DFT results

We ran HSE06 hybrid DFT on MgCN2 [R-3m] and found that its conduction-band effective mass is 0.86 m_e.